orthorhombic NbCuP2 (space group Pnma)
functional: DFT (r2SCAN)
principal EFG component V_zz at the Nb site: -1.85 ×10²¹ V/m²
Nb-site field-gradient asymmetry parameter: 0.99
magnitude of e²qQ/h at the Nb site: 14.3 MHz
highest Nb NQR frequency: 2.18 MHz
principal EFG component V_zz at the Cu site: -0.69 ×10²¹ V/m²
Cu-site field-gradient asymmetry parameter: 0.84

orthorhombic CaCu2In (space group Pnma)
functional: DFT (r2SCAN)
principal EFG component V_zz at the Ca site: -1.09 ×10²¹ V/m²
Ca-site field-gradient asymmetry parameter: 0.31
magnitude of e²qQ/h at the Ca site: 1.08 MHz
highest Ca NQR frequency: 0.229 MHz
principal EFG component V_zz at the Cu site: 4.54 ×10²¹ V/m²
Cu-site field-gradient asymmetry parameter: 0.78

CsAlThTe4 (space group P21/m)
functional: r2SCAN+rVV10
principal EFG component V_zz at the Cs site: 3.38 ×10²¹ V/m²
Cs-site field-gradient asymmetry parameter: 0.42
magnitude of e²qQ/h at the Cs site: 0.280 MHz
highest Cs NQR frequency: 0.059 MHz
principal EFG component V_zz at the Al site: 0.85 ×10²¹ V/m²
Al-site field-gradient asymmetry parameter: 0.86

monoclinic K2Na3H5 (space group C2/m)
functional: DFT (r2SCAN)
principal EFG component V_zz at the K site: -0.69 ×10²¹ V/m²
K-site field-gradient asymmetry parameter: 0.24
magnitude of e²qQ/h at the K site: 1.01 MHz
highest K NQR frequency: 0.511 MHz

orthorhombic GeI3Br4 (space group Amm2)
functional: r2SCAN+rVV10
principal EFG component V_zz at the Ge site: -0.54 ×10²¹ V/m²
Ge-site field-gradient asymmetry parameter: 0.78
magnitude of e²qQ/h at the Ge site: 2.57 MHz
highest Ge NQR frequency: 0.407 MHz

orthorhombic Sr2Pt3 (space group Immm)
functional: DFT (r2SCAN)
principal EFG component V_zz at the Sr site: -6.11 ×10²¹ V/m²
Sr-site field-gradient asymmetry parameter: 0.37
magnitude of e²qQ/h at the Sr site: 45.0 MHz
highest Sr NQR frequency: 7.42 MHz

tetragonal Ag4Zn5Ga (space group P4/mmm)
functional: DFT (r2SCAN)
principal EFG component V_zz at the Ga site: -1.03 ×10²¹ V/m²
Ga-site field-gradient asymmetry parameter: 0.00
magnitude of e²qQ/h at the Ga site: 4.25 MHz
highest Ga NQR frequency: 2.12 MHz

triclinic BaSb2F12 (space group P-1)
functional: r2SCAN+rVV10
principal EFG component V_zz at the Ba site: -3.70 ×10²¹ V/m²
Ba-site field-gradient asymmetry parameter: 0.79
magnitude of e²qQ/h at the Ba site: 21.1 MHz
highest Ba NQR frequency: 11.6 MHz
principal EFG component V_zz at the Sb site: 2.92 ×10²¹ V/m²
Sb-site field-gradient asymmetry parameter: 0.86